{"formula": "MgS₄SeZn₄", "sg": "Imm2, #44", "case": "(100) surface, 5.8 Å thick layer", "xc": "r2SCAN meta-GGA", "IP [eV]": 5.86}
{"formula": "Pt₂S₂Se₄Sn", "sg": "C2/m, #12", "case": "2D slab, 2L", "xc": "optB88-vdW", "IP [eV]": 5.85}
{"formula": "AsGa₃P₂", "sg": "Cc, #9", "case": "(010) surface, 17.5 Å thick layer", "xc": "r2SCAN+D4", "IP [eV]": 5.38}
{"formula": "RhTeBr", "sg": "P3m1", "case": "sheet, 1 layer", "xc": "MGGAC", "remark": "doubtful", "IP [eV]": 6.17}
{"formula": "YMoO3", "sg": "Pnma", "case": "(001) surface, 10.4 Å film", "xc": "r2SCAN meta-GGA", "remark": "not the ground state", "IP [eV]": 2.96}
{"formula": "H₆LiRb₂Rh", "sg": "P-3m1, #164", "case": "(11-20) surface, 5.9 Å thick layer", "xc": "HISS", "IP [eV]": 5.35}
{"formula": "AsBa₂BiHg", "sg": "Cmc2₁, #36", "case": "(110) surface, 9.2 Å thick layer", "xc": "HSE06 hybrid DFT", "IP [eV]": 2.82}
{"formula": "In2Ga2S3Se3", "sg": "C2", "case": "(100) surface, 19.0 Å film", "xc": "r2SCAN meta-GGA", "IP [eV]": 6.04}
{"formula": "ordered SrS₀.₈Se₀.₂", "sg": "C2/m, #12", "case": "(100) surface, 18.4 Å thick layer", "xc": "r2SCAN+D3(BJ)-ATM", "IP [eV]": 3.52}
{"formula": "Ga₆SSe₅", "case": "2D slab", "xc": "HISS", "remark": "doubtful", "IP [eV]": 6.62}
{"formula": "S₂Sr", "sg": "C2/c, #15", "case": "(010) surface, 4.5 Å thick layer", "xc": "r2SCAN meta-GGA", "IP [eV]": 5.20}
{"formula": "Al₃As₂GaP₂", "sg": "P3m1, #156", "case": "(11-20) surface, 9.8 Å thick layer", "xc": "r2SCAN meta-GGA", "IP [eV]": 5.68}
{"formula": "Bi₂O₆Zn", "sg": "P-31m, #162", "case": "(11-20) surface, 10.9 Å thick layer", "xc": "vdW-DF2", "IP [eV]": 8.13}
{"formula": "I₆Li₂Se", "sg": "R-3, #148", "case": "2D slab, thickness 1 layer", "xc": "r2SCAN+D4", "IP [eV]": 6.61}
{"formula": "BaBiCu", "sg": "I4₁md, #109", "case": "(110) surface, 5.0 Å thick layer", "xc": "HSE06 hybrid DFT", "IP [eV]": 3.70}
{"formula": "BiOsSe", "sg": "P2₁/c, #14", "case": "(010) surface, 12.8 Å thick layer", "xc": "DFT (PBEsol)", "IP [eV]": 4.59}
{"formula": "ordered Sn₀.₂₅Ge₀.₇₅", "sg": "I-42d, #122", "case": "(110) surface, H-terminated 10.4 Å slab", "xc": "DFT-LDA", "IP [eV]": 4.50}
{"formula": "K2CuNbSe4", "sg": "Fddd", "case": "(010) surface, 13.4 Å film", "xc": "r2SCAN meta-GGA", "IP [eV]": 4.73}
{"formula": "Pb₂S₃Se₃Sn₄", "sg": "P2/m, #10", "case": "(110) surface, 7.2 Å thick layer", "xc": "HSEsol", "IP [eV]": 5.22}
{"formula": "Cu₂I₄Zn", "sg": "I-42m, #121", "case": "(101) surface, 15.9 Å thick layer", "xc": "DFT (PBEsol)", "IP [eV]": 5.23}
{"formula": "vacancy-ordered double perovskite Br₆PdRb₂", "case": "(110) surface, 7.3 Å thick layer", "xc": "r2SCAN meta-GGA", "IP [eV]": 6.75}
{"formula": "AsOYZn", "sg": "R-3m, #166", "case": "(11-20) surface, 7.8 Å thick layer", "xc": "DFT-LDA", "IP [eV]": 4.30}
{"formula": "RuSe₂", "sg": "C2/m, #12", "case": "2D slab, 2L", "xc": "DFT-LDA", "IP [eV]": 5.05}
{"formula": "RbCaCO3F", "sg": "P-6m2", "case": "(11-20) surface, 10.2 Å film", "xc": "r2SCAN meta-GGA", "IP [eV]": 5.79}